Simulation summary

Formula; Symmetry; System; Functional; Remark; Vertical emission energy for radiative hole capture at charge state 0 [eV]; Vertical optical transition energy for hole ionization at q = +1 [eV]
monoclinic hafnia; P2_1/c, #14; complex formed by the hydrogen interstitial and the nitrogen interstitial (H_i–N_i), net spin 1 μB at charge +1 and 0 μB at charge 0, in a metastable form at charge 0; HISS; "one charge is never the lowest (negative U); the host also self-traps holes; such values missed their lab check"; 1.15; 4.31